Computed values

According to DFT-PBE, a Sb_Te center (site 2 of 3) in Cd₅HgS₃Te₃ [P3m1] (1-in-9 replacement) (remark: doubtful: it includes the strain energy of another functional's geometry) has a substitution energy of 1.49 eV.
According to LAK, a Sb_S center in rock-salt CdS (1-in-16 replacement) (remark: doubtful: it includes the strain energy of another functional's geometry) has a substitution energy of 3.46 eV.
According to DFT-PBE, Ti substituting for V in Na3VO4 [I-42m] (1 in 4) has a substitution energy of 1.56 eV.
According to MACE-MPA-0 (machine-learned potential), I substituting for Te in RuTe2 [Pa-3] (1 in 16) has a substitution energy of 1.21 eV.
At the SevenNet-0 (machine-learned potential) level, Hg substituting for Zn (site 2 of 2) in CdZn2S3 [R3] (1 in 8) shows a substitution energy of 1.52 eV.
According to DFT-r2SCAN, a Sb_Mo center in ordered W₀.₅Mo₀.₅OS [P6̄m2] (ε_biaxial = -1%, strain plane (0001) in the ordered-cell basis, doping level 1/4) (remark: doubtful: it includes the strain energy of another functional's geometry) has a substitution energy of 5.70 eV.
According to PBEsol+D3, Te substituting for Sb (next to 4 Ga) in In3Ga3As4Sb2 [P3m1] (1 in 6) (remark: doubtful: it includes the strain energy of another functional's geometry) has a substitution energy of 0.12 eV.
At the PET-OMAD-S (machine-learned potential) level, a Bi_Ge center in ordered Ge₀.₁₂₅Si₀.₈₇₅ [Pm] (1-in-4 replacement) shows a substitution energy of 1.36 eV.
At the DFT-PBEsol level, a Ge_Ga center in Co-Ga compound Co₃Ga [P6₃/mmc] (1-in-6 replacement) shows a substitution energy of 0.01 eV.
At the MACE-MPA-0 (machine-learned potential) level, Si substituting for As in rock-salt YAs [Fm-3m] (1 in 16) shows a substitution energy of 2.14 eV.
According to PET-MAD-S 1.6+D3(BJ) (machine-learned potential), a Sn_Ga center (site 3 of 3) in scandium indium gallium nitride Sc₂InGa₃N₆ [Pm] (1-in-6 replacement) has a substitution energy of 0.72 eV.
At the PET-OMat-S (machine-learned potential) level, Mn substituting for W (next to 2 C and 4 N) in Nb2W2CN3 [Pm] (1 in 6) shows a substitution energy of 0.47 eV.
At the DFT-r2SCAN level, Ba substituting for Th in ThSbTe [P4/nmm] (1 in 8) shows a substitution energy of -0.93 eV.
At the optB88-vdW level, a Mg_Tl center in lithium thallium telluride Li₃TlTe₃ [Pm3̄m] (1-in-8 replacement) (remark: doubtful: it includes the strain energy of another functional's geometry) shows a substitution energy of -1.31 eV.
At the MACE-MPA-0 (machine-learned potential) level, a Sn_Ga center in Be-Ta-Ga compound BeTa₃Ga [C2/m] (1-in-6 replacement) shows a substitution energy of 1.27 eV.
At the revPBE level, Si substituting for Ga in Cu2GaAlO4 [P-3m1] (1 in 4) (remark: doubtful: it includes the strain energy of another functional's geometry) shows a substitution energy of -0.46 eV.